DFT results

Calculations on ZnHgSeTe in C2 with LDA (remark: doubtful: it includes the strain energy of another functional's geometry) yield an E_mix (ref. Hg₂SeTe and Zn₂SeTe, both I4̄2m) of 7.033 meV/atom.